Task: estimate the r2SCAN+rVV10 with HSE06 band edges result for tetragonal Sr2ZnN2 (110) contacted by α-Pt2Si (101) (remark: this method failed a lab check: a barrier's change between two metals on one substrate).
Answer: electron barrier 0.499 eV and hole barrier 1.12 eV

Task: estimate the r2SCAN+rVV10 result for a film of monoclinic ZrSe3 (001) on cubic C (111).
Answer: shortest distance across 2.00 Å

Task: estimate the r2SCAN+rVV10 result for a film of fcc Pd (100) on orthorhombic ZrGe2 (010).
Answer: work of separation 4.60 J/m², shortest distance across 2.49 Å and contact potential 0.909 eV

Q: What does HSE06 give for Be2Sn2AsP3 (C2)?
A: The calculated least direct gap is 1.62 eV and the calculated band gap with spin-orbit coupling is 1.45 eV.

Q: What does r2SCAN+rVV10 give for a film of δ-NbN (100) on cubic TiN (100), fit 2?
A: The work of separation is 1.14 J/m², the shortest distance across is 2.02 Å and the contact potential is 0.370 eV.

Task: estimate the r2SCAN+rVV10 result for the 2D heterostructure WSi2N4/MoTeSe.
Answer: binding energy 19.3 meV/Å², spacing 3.41 Å and interface dipole -0.156 eV

Task: estimate the r2SCAN+rVV10 result for a film of hexagonal YB2 (10-10) on orthorhombic Cd2GeAs4 (100), fit 2 (remark: this method failed a lab check: work of separation).
Answer: work of separation 2.21 J/m²

Q: What does r2SCAN+rVV10 with HSE06 band edges give for WSSe monolayer (S side down) contacted by Ti2CCl2 (remark: this method failed a lab check: a barrier's change between two contacts, against spectra)?
A: The electron barrier is 0.733 eV and the hole barrier is 1.20 eV.

Task: estimate the r2SCAN+rVV10 result for a film of cubic PbS (100) on hexagonal MoSe2 (0001).
Answer: work of separation 0.423 J/m², shortest distance across 3.56 Å and interface dipole -0.178 eV

Q: What does r2SCAN+rVV10 with HSE06 band edges give for the tetragonal CdZnTe2 (100) [zincblende (110)]/trigonal HfSe2 (0001) heterojunction?
A: The valence offset (film less substrate) is 0.503 eV and the conduction offset (film less substrate) is 1.03 eV.

Task: estimate the r2SCAN+rVV10 result for a film of hexagonal Zr (10-11) on cubic InP (110).
Answer: shortest distance across 2.47 Å and interface dipole -0.954 eV

Q: What does r2SCAN give for a Ho/SiGe (110) stack?
A: The interface energy is -1.89 J/m².

Q: What does r2SCAN+rVV10 give for Fm-3m Al(110) on F-43m InP(110) (remark: this method failed a lab check: work of separation)?
A: The work of separation is 1.03 J/m².

Q: What does r2SCAN+rVV10 give for Pm-3m ThTe(110) on P63/mmc CuScO2(11-20) (remark: this method failed a lab check: work of separation)?
A: The work of separation is 1.57 J/m².

Q: What does r2SCAN+rVV10 give for a film of cubic Gd2O3 (110) on c-BN (110)?
A: The work of separation is 1.79 J/m², the shortest distance across is 1.48 Å and the interface dipole is -3.12 eV.

Task: estimate the r2SCAN+rVV10 result for a film of rhombohedral Ti5Al2C3 (0001) on tetragonal Ba2HfS4 (001) (remark: this method failed a lab check: work of separation).
Answer: work of separation 1.73 J/m²

Task: estimate the r2SCAN+rVV10 result for a film of cubic CaTe (100) on cubic BaTe (100).
Answer: work of separation 0.341 J/m², shortest distance across 3.53 Å and interface dipole 0.224 eV

Task: estimate the r2SCAN result for Bi3Ba7O2 (I4/mmm, No. 139).
Answer: formation energy -1.70 eV/atom

Q: What does HSE06+SOC give for an In0.75Ga0.25As0.0625P0.3125Sb0.625/In0.625Ga0.375As0.25Sb0.75 heterostructure on Al0.75Ga0.25Sb(110)?
A: The hole barrier from the first layer into the second is -0.195 eV and the calculated second layer's gap is 0.214 eV.

Q: What does r2SCAN+rVV10 give for a film of zinc-blende ZnTe (110) on zinc-blende AlSb (110)?
A: The work of separation is 1.18 J/m², the shortest distance across is 2.60 Å and the interface dipole is -0.0709 eV.

Q: What does r2SCAN+rVV10 give for a film of hexagonal Al5C3N (0001) on cubic PbSe (111)?
A: The work of separation is 0.327 J/m², the shortest distance across is 2.94 Å and the interface dipole is -0.283 eV.

Task: estimate the HSE06+SOC result for an InGaAs (25% In)/In0.375Al0.4375Ga0.1875As0.75P0.25 heterostructure on InP(001).
Answer: electron barrier from the first layer into the second 0.497 eV, hole barrier from the first layer into the second 0.334 eV, calculated first layer's gap 0.609 eV and calculated second layer's gap 1.44 eV

Task: estimate the r2SCAN+rVV10 result for a film of orthorhombic NbB (010) on cubic ZrN (100), fit 2.
Answer: work of separation 2.41 J/m², shortest distance across 2.37 Å and contact potential 1.94 eV

Task: estimate the r2SCAN+rVV10 with HSE06 band edges result for the orthorhombic SrCaSi (001)/rhombohedral Al2O3 (01-12) heterojunction, fit 3.
Answer: valence offset (film less substrate) 5.06 eV and conduction offset (film less substrate) -2.30 eV